stibnite Sb2S3 (Pnma), interstitial P; DD-RSH-CAM; shortest P–S bond length, q = +5 1.98 Å; shortest P–S bond length, q = +3 2.05 Å; shortest P–S bond length, q = +1 2.07 Å; shortest P–S bond length, q = -1 2.03 Å; shortest P–S bond length, q = -3 2.06 Å